Computed values

Cd$_3$Zn$_2$Al (Cmmm, #65) by DFT-PBEsol => minimum optical phonon frequency ω$_{min}$ at the Γ point (imaginary modes negative) -34.64 1/cm
Hf$_3$Ge$_3$N$_8$ (R-3m, #166), +1.5% biaxial strain in the (11-20) plane by DFT-r2SCAN (remark: without LO-TO splitting) => highest optical phonon frequency at Γ 846 1/cm
Cs$_2$NaRhCl$_6$ (Fm-3m, #225) by DFT (LDA) => atomic volume 25 Å³ per atom
CdBeSSe (Pmn21) by DFT-r2SCAN (remark: without LO-TO splitting) => highest optical phonon frequency at Γ 566 1/cm
K2Na2MgZn3P4 (Fmm2), +2% uniaxial strain along [100] by DFT-PBEsol => E(ε) − E(0) 1.961 meV atom⁻¹, uniaxial stress σ (positive in tension) 1.456 GPa
ordered Mg$_{0.25}$Cd$_{0.5}$Hg$_{0.25}$Se (I-42m, #121), +2.4% biaxial strain in the (001) plane, other dimensions held by DFT-HSE06 => average nearest-neighbor distance 2.657 Å, shortest Cd–neighbor distance in the first coordination shell 2.698 Å, longest Cd–neighbour distance in the first coordination sphere 2.698 Å
Nb4AsP3 (Cm) by r2SCAN+SOC => computed band gap 0.0 eV
VCoGe (P6$_3$/mmc, #194), -0.8% biaxial strain in the (0001) plane by DFT-HSE06 => atomic volume 12 Å³ per atom
RhPd$_2$In$_3$ (P4/mmm, #123) by rVV10 => atomic volume 18 Å³ per atom
TiNb2C2 (Immm) by MACE-MPA-0 (machine-learned potential) (remark: without LO-TO splitting) => highest optical phonon frequency at Γ 646 1/cm
ZnCu3 (Fm-3m) by DFT-PBEsol => formation energy 0.0 eV per atom [observed: ZnCu3 (phase not stated): formation enthalpy -30.1 kJ/mol (298 K)]
YRh$_2$Sn (I4/mmm, #139) by optB88-vdW => atomic volume 19 Å³ per atom